Calculated properties

Calculations on Nb4WCr3N4 (Amm2) (uniaxial strain ∥ [100]: -0.5%) with HSE12 yield a calculated band gap of 0.00 eV.

With HISS, we obtain for ZnCdMnNbO6 (P1) ((100)-layered antiferromagnetic order) a calculated band gap of 4.21 eV.